First-principles data

Task: estimate the r2SCAN meta-GGA result for a C–F defect pair (C_Si–Fᵢ) in diamond cubic silicon [Fd3̄m, No. 227] (total magnetization (μB): 1 for q = 0, 0 for q = -1, metastable minimum for q = -1) (remark: one charge is never the lowest (negative U); one charge would lose its carrier to a band; such values missed their lab check).
Answer: ΔE_rel at q = 0, initial geometry q = -1 0.20 eV, SHR in charge state 0, from the geometry of charge state -1 9.5, ħΩ (charge 0, 0/-1 configuration coordinate) 21 meV, ħΩ (charge -1, 0/-1 configuration coordinate) 21 meV and emission FWHM at 0 K for hole capture in charge state -1 0.17 eV

Q: What does DFT (PBEsol) give for Pbcn-phase HfO₂ with Ti substituting 12.5% of the cations (polar-phase (001) in-plane lattice, ε∥ = -2%, this phase in its lowest-energy epitaxial orientation, single quasirandom Hf₂₈Ti₄O₆₄ supercell) (remark: not checked against measurements)?
A: The shortest cell edge in the pseudocubic setting is 4.878 Å, the intermediate pseudocubic lattice parameter is 5.104 Å and the longest edge of the pseudocubic cell is 5.689 Å.

Task: estimate the r²SCAN-D4/SMD//B3LYP-D4 result for breaking of the Ge-O bond of Ge(OH)F₂-OSiH₃ by a H₂O₂ molecule whose O-O bond stays intact, in aqueous solution, a cluster model of SiGe's oxide (microsolvated by 3 extra waters, 1 mol/L etchant, associative route) (remark: this method missed its lab check).
Answer: ΔG_IM4 relative to the sum of the isolated reactants (adduct, T = 25 °C) 4.3 kJ/mol, relative free energy ΔG of the Ge–O bond-breaking transition state TS5 at 25 °C (separated reactants taken as zero) 18.3 kJ/mol and relative Gibbs energy of the post-reaction complex (25 °C, separated reactants as zero) 3.7 kJ/mol

Task: estimate the r²SCAN with a full core hole result for an O atom (neighbours Ga at 1.97 Å (which has 4 O), Ga at 2.10 Å (5 O), In at 2.12 Å (6 O), In at 2.23 Å (7 O); 1.89 Å from the defect) at an O vacancy (charge +2; the missing O was bonded to 2 In and 1 Ga; nearest metals Ga at 2.0 Å, In at 2.3 Å, In at 2.5 Å, Ga at 2.7 Å and In at 3.0 Å) in amorphous indium gallium oxide with an atomic In:Ga ratio of 2:1 (remark: such values missed their lab check; a learned potential made the glass).
Answer: O K-edge XAS onset shift vs. the same atom in the defect-free structure 0.68 eV and O K-edge XAS centroid shift vs. the same atom in the defect-free structure -0.81 eV

Q: What does HSE06 (relaxed in HSE06) give for a-In-Ga-Zn-O (In:Ga:Zn = 3:1:2) containing an O_i defect (where the defect of charge 0 is a peroxide species, first O coordinated to Zn at 1.99 Å and In at 2.29 and 2.36 Å, second to In at 2.15 and 2.48 Å) (remark: a learned potential made the glass; not checked against measurements, and a related check on crystals missed; the RPA puts such levels lower in energy; one site in one model)?
A: The charge-state transition level (0/−2) under the CBM is 0.90 eV.

Task: estimate the DFT (PBEsol) result for randomly placed Ti atoms on Al sites in RuAl [Pm-3m] (6.1 per 100 lattice sites, or 12% of the Al sites).
Answer: typical spacing from one titanium atom to the closest other titanium atom 3.83 Å, typical nearest-neighbor distance from Ti to Al 2.96 Å, typical nearest-neighbor distance from Ti to Ru 2.58 Å, typical spacing from one aluminum atom to the closest other aluminum atom 2.97 Å, typical nearest-neighbor distance from Al to Ru 2.58 Å and typical spacing from one ruthenium atom to the closest other ruthenium atom 2.96 Å

Task: estimate the ωB97M-V/C-PCM//B3LYP-D4 result for the aqueous cleavage of the Si-Ge bond of Si(OH)2-Ge on an edge of a ten-atom cage cut from silicon and capped with H, as on a (100) face, with Si elsewhere (a cluster model of SiGe) by HF (3 further explicit waters, etchant at 1 mol/L, associative path) (remark: this method missed its lab check).
Answer: Gibbs free energy of the reactant complex relative to the separated reactants at 25 °C 19.6 kJ/mol, ΔG at 25 °C from the separated reactants to the first transition state (Si–F bond formation with hydrogen transfer) 63.1 kJ/mol, G(first intermediate, adduct) − G(separated reactants) at 25 °C 54.5 kJ/mol, ΔG(separated reactants → Int2) at 25 °C, with the bond cleaved and a new substituent on the central atom 39.4 kJ/mol, free energy at 25 °C of the third activated complex (2 hydrogen transfers) with the separated reactants taken as zero 47.6 kJ/mol and relative Gibbs energy of the post-reaction complex (25 °C, separated reactants as zero) -75.4 kJ/mol

Task: estimate the ωB97M-V//ωB97X-D3(BJ) result for the protonolysis reaction WF₆(g) + CH₃CH₂OH(g) → W(CH₃CH₂O)F₅(g) + HF(g).
Answer: κ_Eckart (highest TS, 100 °C) 1.1, κ_Eckart (highest TS, 200 °C) 1.1, κ_Eckart (highest TS, 300 °C) 1 and κ_Eckart (highest TS, 400 °C) 1

Task: estimate the optB88-vdW//rev-vdW-DF2 result for dissociation of adsorbed (CH₃)₂NNH₂ into adsorbed N(CH₃)₂ and NH₂ on Rh(111) with 1.9 cyclopentadienyl (Cp) per nm² already adsorbed (surface cell area 1.57 nm²) (remark: the same calculation in rev-vdW-DF2 missed its lab check on clean surfaces' barriers; the clean surface's cell may differ in width).
Answer: ETS(covered) − ETS(clean), both relative to the gas phase 0.35 eV

Task: estimate the HSE06 hybrid DFT result for an interstitial Cu atom (Cuᵢ) in cubic Al₈As₇Sb [F4̄3m, No. 216] (atomically ordered alloy, each species in equilibrium with its pure elemental phase) (remark: a lower state may be missing; not checked against measurements).
Answer: defect formation energy at mid-gap 1.00 eV, q minimizing the formation energy E_f(q) at EF = Eg/2 above the VBM 1 e and energy of formation for net charge +1 with the electron chemical potential at the VBM 0.17 eV

Task: estimate the PBE0-D3(BJ)//ωB97X-D3(BJ) result for the gas-phase ligand exchange Ni(CH2CHCH2)Cp + SiH2I2 → NiCpI + SiH2ICH2CHCH2 (remark: not checked against measurements).
Answer: transition-state enthalpy relative to the separated reactants at 298 K for the triplet pathway 63.1 kJ/mol

Task: estimate the r2SCAN meta-GGA result for the recoil ejection of HfF from the surface of a-HfO₂, initially bare, with O swapped for 2 F at 10.0 nm⁻² (HfF (bridging ligands included) kicked normal to and out of the surface, 3 Hf-O, 2 Hf-F and 1 F-Hf bonds to the surface, Hf lying 3.39 Å below the top atom, 1.19 nm² lateral cell, 0 K) (remark: not checked against measurements; a learned potential made the glass).
Answer: neutral HfF removal energy at frozen geometry 20.65 eV

Task: estimate the optB88-vdW//rev-vdW-DF2 result for the SiH₃Cl* → SiH₂Cl* + H* elementary reaction on Si-terminated IrSi ((011) facet, axes b < a < c) with an F precoverage of 10.2 per nm² (surface cell area 1.57 nm²) (remark: the same calculation in rev-vdW-DF2 missed its lab check on clean surfaces' barriers; the surface itself rearranges; the layer rearranges into a lower form than its reference; an adsorbed state may be short-lived; it may split as it lands; the layer has a lower arrangement that the search missed; the saddle has no imaginary mode on a rigid slab; counts from the reactant's rearranged layer; the top may be too high, as its layer is in a higher form than the reactant's; the search may have missed a lower arrangement of the layer; may include a further rebuilding of the surface; DFT didn't follow the whole path).
Answer: activation barrier relative to the adsorbed reactant 0.51 eV

Task: estimate the r²SCAN+rVV10 result for an S vacancy with added H near the interface of amorphous HfO2 on monolayer MoS2 (1.5 Å into the monolayer MoS2 from interface 1) (remark: one site in one model; a nearby site is lower; a lower state of another sort isn't counted; a broken-symmetry spin state; the passivant doesn't stay bonded at the defect; its depth differs with its charge; not checked against measurements).
Answer: H binding energy at fixed charge state q = -1 (free-atom reference, positive = bound) 3.05 eV and ΔEb (positive if bound) vs. a free H atom, EF = Ec of monolayer MoS₂ 3.05 eV

Q: What does LAK on r²SCAN geometries give for an O atom (bonded to 2 In and 1 Zn; 3.34 Å from the defect) at an O vacancy holding one H (charge -1; as H on metal; the missing O was bonded to 4 In; nearest metals In at 1.7 Å, In at 2.4 Å, In at 2.5 Å, In at 2.5 Å and Zn at 2.8 Å) in amorphous In-Zn oxide (In:Zn = 2:1) (remark: such values missed their lab check; a learned potential made the glass; it may ionize in a larger cell; metals trap two of the electrons, and in HSE06 such forms are almost never as stable as charge +1; includes a lasting rearrangement of the glass)?
A: The ¹⁷O quadrupolar coupling constant C_Q is 4.19 MHz.

Q: What does HISS give for a Ga vacancy near the interface of pseudomorphic Al0.5Ga0.5N on GaN(0001) (6.2 Å into the GaN from interface 1, the Ga face, (0001), of GaN against Al0.5Ga0.5N, at a site bonded to 4 N) (remark: one site in one model; a metastable level in HSE06; the defect moves or rebonds away from this site; a broken-symmetry spin state; the same calculation in HSE06 missed its lab check)?
A: The thermodynamic charge transition level ε(+2/+1) referenced to the GaN valence band maximum is 0.36 eV.

Q: What does r²SCAN+rVV10 give for Pb-site C (CPb) in B1 lead selenide?
A: The carbon Bader net charge at a total defect charge of +2 is -0.59 e and the carbon Bader net charge at a total defect charge of +1 is -0.58 e.

Task: estimate the r²SCAN+rVV10 result for O vacancy in the vicinity of the a-SiO₂/a-HfO₂ interface (model no. 2) (1.0 Å into the amorphous HfO2 from interface 1, total charge 0, reaction: the O vacancy + H2 → 2 H on its cations) (remark: one path at one site in one model; the H2 is bound to the site; the start is hardly a minimum; not checked against measurements).
Answer: energy barrier from the initial state to the transition state 0.03 eV and EFS − EIS -1.28 eV

Q: What does r²SCAN-D4//ωB97X-D3(BJ) give for the gas-phase dissociative ionization e⁻ + Y(NH2)(OiPr)2 → Y(NH2)(OiPr) + OiPr⁺ (rearranged) + 2 e⁻ (remark: not checked against measurements)?
A: The thermochemical threshold Eth(0 K) is 10.36 eV.

Task: estimate the RPBE//rev-vdW-DF2 result for the reaction SiH4* → SiH3* + H* on Si-terminated Mo3Si(110) precovered with 7.4 Br per nm² (1.35 nm² cell) (remark: it binds differently on the clean surface).
Answer: ETS(covered) − ETS(clean), both relative to the gas phase 2.11 eV

Q: What does DD-PBE0 on HSE06 geometries give for Nb on Zr's site in monoclinic ZrO2 [P21/c] (charge -1, spin 1, about C1 symmetry, nucleus: Zr with 7 O at 2.05 to 2.29 Å, 3.43 Å from the atom with the most spin) (remark: hardly checked against measurements for such a metal; the isotropic part is numerically unsure by about 3 MHz; the isotropic part lacks core polarization)?
A: The isotropic hyperfine parameter a for zirconium-91 is -2.28 MHz.

Task: estimate the r2SCAN meta-GGA result for vacancy-mediated Co diffusion in cubic Mo₃Al intermetallic [Pm3̄n, No. 223] (substitutional on the Mo site, paired with V_Mo).
Answer: Co magnetic moment at the saddle point 0.96 μB, relaxation volume at the saddle point -4.3 Å³, minimum Co-Mo distance at the transition state 2.33 Å and minimum Co-Al distance at the transition state 2.48 Å

Q: What does HSE06 on r²SCAN+rVV10 geometries give for a 5-layer stack of H-MoTe2 in AbA BcB CaC BcB CaC stacking (registry given bottom first, anions in caps) (remark: not checked against measurements)?
A: The conduction band edge Ec at 0.60 of the Γ–K distance from the zone center, relative to the vacuum level on the upper side is -3.839 eV, the layer-projected weight of the conduction band minimum (CBM) on layer 1 from the bottom is 18 %, the layer-projected weight of the conduction band minimum (CBM) on layer 2 from the bottom is 30 %, the layer-projected weight of the conduction band minimum (CBM) on layer 3 from the bottom is 25 %, the layer-projected weight of the conduction band minimum (CBM) on layer 4 from the bottom is 21 % and the layer-projected weight of the conduction band minimum (CBM) on layer 5 from the bottom is 6 %.

Q: What does ωB97X-D3(BJ) give for gaseous HfCl3(hmds)⁻ (doublet, anion of: (bis(trimethylsilyl)amido)trichlorohafnium)?
A: The zero point energy (ZPE) is 6.326 eV.